Simulation summary

crystal & case & theory & remark & result \\
\hline
bare Cu(111) slab & reaction Ru(dmpd)2 → C14H21Ru* + H* (by C-H scission; Ru(dmpd)2 = bis(2,4-dimethylpentadienyl)ruthenium), 10 Pa gas pressure, 1.48 nm² cell & transition-state theory on rev-vdW-DF2//r²SCAN+rVV10 & this method missed its lab check on sticking probabilities & Arrhenius activation energy of the reaction from the adsorbed state (250 °C) 1.12 eV; log10 of the rate constant of the reaction from the adsorbed state in s⁻¹ (250 °C) 1.8; log10 of the reverse rate constant in s⁻¹ (250 °C) 7.9; log10 of the reaction probability per collision (250 °C) -7.8 \\
bare TiN(100) surface & reaction [C4H9S]* + MoO2Cl2 → Cl* + [C4H9S]MoO2Cl at a full inhibitor layer of butanethiol (bound by BuSH → C4H9S* + ½ H2; 5.6 per nm²), 10 Pa gas pressure, 1.78 nm² cell & transition-state theory on r²SCAN+rVV10 & not checked against measurements; from a constrained structure, not a true saddle; the reference layer relaxed to a lower form; the top may be a constrained point on the way into the layer; with estimated vibrations & Arrhenius activation energy of the reaction from the adsorbed state (400 °C) 1.53 eV; log10 of the rate constant of the reaction from the adsorbed state in s⁻¹ (400 °C) 0.7; log10 of the reaction probability per collision (400 °C) -13.9 \\
amorphous SiO2 with 4.1 OH per nm² & reaction [C6H6O3P]* + Ru(tmm)(CO)3 → [C6H6O3P]Ru(tmm)(CO)2* + CO (Ru(tmm)(CO)3 = tricarbonyl(trimethylenemethane)ruthenium) at a full inhibitor layer of phenylphosphonic acid (bound by PhPO3H2 + OH* → PC6H6O3* + H2O; 3.4 per nm²), less one molecule per cell,, 1.45 nm² cell, gas at 10 Pa & transition-state theory on ωB97M-V//r²SCAN+rVV10 & not checked against measurements; an unconfirmed saddle; one patch of a glass that a learned potential made; the slab has a lower form; with estimated vibrations & Arrhenius activation energy of the reaction from the adsorbed state (250 °C) 1.66 eV; log10 of the rate constant of the reaction from the adsorbed state in s⁻¹ (250 °C) -2.8; log10 of the reverse rate constant in s⁻¹ (250 °C) 6.6; log10 of the reaction probability per collision (250 °C) -13.0 \\
bare W(110) slab & reaction Hf(MeCp)2Me2 → C14H19Hf* + H* (by C-H scission; Hf(MeCp)2Me2 = dimethylbis(methylcyclopentadienyl)hafnium) at a full inhibitor layer of bis(dimethylamino)dimethylsilane (bound by SiMe2(NMe2)2 → SiC4H12N* + C2H6N*; 1.3 per nm²), 10 Pa gas pressure, 1.48 nm² cell & transition-state theory on r²SCAN+rVV10 & not checked against measurements; the inhibitors move aside, over an unknown barrier; with estimated vibrations & Arrhenius activation energy of the reaction from the adsorbed state (250 °C) 1.16 eV; log10 of the prefactor of the reaction from the adsorbed state in s⁻¹ (250 °C) 11.3; log10 of the rate constant of the reaction from the adsorbed state in s⁻¹ (250 °C) 0.1; log10 of the reverse rate constant in s⁻¹ (250 °C) 4.5; log10 of the reaction probability per collision (250 °C) -12.6 \\
4H-SiC(0001) surface with one OH group bonded to each topmost Si & reaction Ru(dmbd)(CO)3 → Ru(dmbd)(CO)2* + CO (Ru(dmbd)(CO)3 = tricarbonyl(2,3-dimethylbutadiene)ruthenium), 10 Pa gas pressure, 0.98 nm² cell & transition-state theory on r²SCAN+rVV10 & this method missed its lab check on sticking probabilities; from a constrained structure, not a true saddle; on the hexagonally stacked one of this polytype's two terraces; with estimated vibrations & Arrhenius activation energy of the reaction from the adsorbed state (250 °C) 2.09 eV; log10 of the prefactor of the reaction from the adsorbed state in s⁻¹ (250 °C) 11.1; log10 of the rate constant of the reaction from the adsorbed state in s⁻¹ (250 °C) -9.1; log10 of the reaction probability per collision (250 °C) -22.2 \\
OH/NH-covered β-Si$_3$N$_4$(0001), with 6.0 OH nm⁻² and 6.0 NH nm⁻² & reaction Mo(PhEt)2 → Mo(PhEt)* + PhEt (Mo(PhEt)2 = bis(ethylbenzene)molybdenum), 10 Pa gas pressure, 1.50 nm² cell & transition-state theory on rev-vdW-DF2//r²SCAN+rVV10 & this method missed its lab check on sticking probabilities; a higher saddle may lie on the way; a lower path may exist; an upper limit; the slab has a lower form; with estimated vibrations & Arrhenius activation energy of the reaction from the adsorbed state (250 °C) 2.24 eV; log10 of the rate constant of the reaction from the adsorbed state in s⁻¹ (250 °C) -8.7; log10 of the reaction probability per collision (250 °C) -20.5 \\
bare Ru(0001) & reaction [C2F3O2]* + HfCl4 → Cl* + [C2F3O2]HfCl3* at a full inhibitor layer of CF3COOH (bound by CF3COOH → C2O2F3* + ½ H2; 6.3 per nm²), 1.57 nm² cell, gas at 10 Pa & transition-state theory on r²SCAN+rVV10 & not checked against measurements; from a constrained structure, not a true saddle; the top may be a constrained point on the way into the layer; with estimated vibrations & Arrhenius activation energy of the reaction from the adsorbed state (250 °C) 1.89 eV; log10 of the prefactor of the reaction from the adsorbed state in s⁻¹ (250 °C) 12.4; log10 of the rate constant of the reaction from the adsorbed state in s⁻¹ (250 °C) -5.8; log10 of the reverse rate constant in s⁻¹ (250 °C) -9.7; log10 of the reaction probability per collision (250 °C) -20.0 \\
a-HfO$_2$ (6.7 OH/nm²) & reaction SiH3Cl → SiH3* + Cl*, 10 Pa gas pressure, 1.19 nm² cell & transition-state theory on HSE06-D3(BJ)//r²SCAN+rVV10 & r2SCAN+rVV10 missed its lab check on sticking probabilities; a lower path may exist; an adduct forms first, over the path's highest saddle; one patch of a glass that a learned potential made & Arrhenius activation energy of the reaction from the adsorbed state (250 °C) 0.04 eV; log10 of the rate constant of the reaction from the adsorbed state in s⁻¹ (250 °C) 12.0; log10 of the forward rate per site in s⁻¹, ignoring the reverse reaction (250 °C) 4.2 \\
bare cubic TaN(100), distorted & reaction MoCl5 → MoCl4* + Cl* at a full inhibitor layer of (dimethylamino)trimethylsilane (bound by SiMe3(NMe2) → SiC5H14N* + ½ H2; 1.9 per nm²), less one molecule per cell,, 1.54 nm² cell, gas at 10 Pa & transition-state theory on rev-vdW-DF2//r²SCAN+rVV10 & not checked against measurements; its electronic state is in doubt; the ideal slab's distortion is peculiar to this cell; with estimated vibrations & Arrhenius activation energy of the reaction from the adsorbed state (400 °C) 0.81 eV; log10 of the rate constant of the reaction from the adsorbed state in s⁻¹ (400 °C) 7.2; log10 of the reverse rate constant in s⁻¹ (400 °C) 6.6; log10 of the forward rate per site in s⁻¹, ignoring the reverse reaction (400 °C) 4.1 \\
a-WO$_3$ with 4.1 OH/nm² (W native oxide model) & reaction O-H* + HfCl4 → O-HfCl3* + HCl at a full inhibitor layer of 3-hexyne (bound by hexyne + H* → C6H11*; 2.7 per nm²), 10 Pa gas pressure, 1.46 nm² cell & transition-state theory on optB88-vdW//r²SCAN+rVV10 & not checked against measurements; from a constrained structure, not a true saddle; one patch of a glass that a learned potential made; the products lie above the transition state; with estimated vibrations & Arrhenius activation energy of the reaction from the adsorbed state (250 °C) 1.10 eV; log10 of the rate constant of the reaction from the adsorbed state in s⁻¹ (250 °C) 2.6; log10 of the reaction probability per collision (250 °C) -9.2 \\
Mo native oxide, modeled as a-MoO$_3$ with 4.1 OH/nm² & reaction C2H3O2* + H2 → AcOH + H* at a full inhibitor layer of acetic acid (bound by AcOH + OH* → C2H3O2* + H2O; 4.1 per nm²), 10 Pa gas pressure, 1.46 nm² cell & transition-state theory on r²SCAN+rVV10 & this method missed its lab check on layers' densities and losses; an upper limit; from a constrained structure, not a true saddle; one patch of a glass that a learned potential made; the reference surface relaxed to a lower form; with estimated vibrations & Arrhenius activation energy of the reaction from the adsorbed state (250 °C) 1.34 eV; log10 of the prefactor of the reaction from the adsorbed state in s⁻¹ (250 °C) 11.6; log10 of the rate constant of the reaction from the adsorbed state in s⁻¹ (250 °C) -1.3; log10 of the reaction probability per collision (250 °C) -14.2 \\
bare Mo(110) slab & reaction Ru(acac)2(CO)2 → Ru(acac)(CO)2* + acac* (Ru(acac)2(CO)2 = bis(acetylacetonato)dicarbonylruthenium), 10 Pa gas pressure, 1.54 nm² cell & transition-state theory on optB88-vdW//r²SCAN+rVV10 & r2SCAN+rVV10 missed its lab check on sticking probabilities; a higher saddle may lie on the way; a lower path may exist; a structure isn't fully relaxed; an unconfirmed saddle; the adsorbed molecule has a nearly broken bond; the saddle may be that of another motion; with estimated vibrations & Arrhenius activation energy of the reaction from the adsorbed state (250 °C) 0.13 eV; log10 of the rate constant of the reaction from the adsorbed state in s⁻¹ (250 °C) 10.7 \\
Ge(100) (2×1) reconstructed surface with every dimer atom capped by one H & reaction Mo(CO)6 → Mo(CO)5* + CO, 10 Pa gas pressure, 1.28 nm² cell & transition-state theory on optB88-vdW//r²SCAN+rVV10 & r2SCAN+rVV10 missed its lab check on sticking probabilities & Arrhenius activation energy of the reaction from the adsorbed state (250 °C) 1.29 eV; log10 of the rate constant of the reaction from the adsorbed state in s⁻¹ (250 °C) 1.3; log10 of the reverse rate constant in s⁻¹ (250 °C) 7.1; log10 of the reaction probability per collision (250 °C) -11.2 \\
bare RuO$_2$(110) surface & reaction HfCl4 → HfCl3* + Cl*, 10 Pa gas pressure, 1.18 nm² cell & transition-state theory on rev-vdW-DF2//r²SCAN+rVV10 & this method missed its lab check on sticking probabilities; its electronic state is in doubt; r2SCAN+rVV10's magnetism here may be an artefact & Arrhenius activation energy of the reaction from the adsorbed state (250 °C) 0.09 eV; log10 of the rate constant of the reaction from the adsorbed state in s⁻¹ (250 °C) 11.7; log10 of the reverse rate constant in s⁻¹ (250 °C) 3.2; log10 of the reaction probability per collision (250 °C) 0.0 \\